Calculated properties

ScIn2AlN4 (C2/m)
functional: MACE-MPA-0 (machine-learned potential)
incompressibility: 187 GPa

C8Si5Zr3 (#81), (100) biaxial strain, ε = +1.5%
functional: MS2
average volume per atom: 12.5 Å³/atom

CeO2 (#141)
functional: PBEsol
energy relative to the fluorite phase: 198.8 meV atom⁻¹

NbO3Pb (#221)
functional: PBE
enthalpy of formation: -1.99 eV per atom

Cs2N2SeZn3 (#191)
functional: MACE-MPA-0 (machine-learned potential)
remark: without LO-TO splitting
maximum zone-center phonon frequency (no LO-TO splitting): 678 cm-1

PbMgFeH6 (F-43m)
functional: PBEsol
density: 5.918 g/cc
mean NN distance: 1.778 Å
cell length a: 6.906 Å
average Pb-site bond length (12 nearest neighbors): 2.446 Å

VO2(B) (C2/m), -3% uniaxial strain along [100]
functional: PBEsol
near-Fermi-level density of states (DOS, window half-width ≈ 0.4 eV): 0.426 states/eV per atom
spin polarization P close to the Fermi level: 77.21 %
largest atomic spin magnetic moment: 1.136 μB
E(ε) − E(0): 6.183 meV atom⁻¹
uniaxial stress σ (positive in tension): -5.282 GPa

ordered CdS0.75Te0.25 (#8), under an applied pressure of 4 GPa
functional: PBE
calculated lowest direct bandgap: 0.494 eV

Ba3O9Sn2Zr (#65), in the Ba3ZrTi2O9 lattice
functional: PBE
electron effective mass: 0.31 m0

Ir2P3RuSc3 (#38), (010) biaxial strain, ε = -2%
functional: rVV10
near-Fermi-level density of states (DOS, window half-width ≈ 0.2 eV): 0.518 states/eV per atom

ordered ZnS0.5Se0.5 (#156), (0001) biaxial strain, ε = +1.5%
functional: HSE06@PBE
calculated band gap: 2.54 eV

ordered Ta0.5Nb0.5C (#166), uniaxially strained by +0.75% along [0001]
functional: PBEsol
frequency of the lowest Γ-point optical mode (negative values denote imaginary frequencies): 102.7 cm-1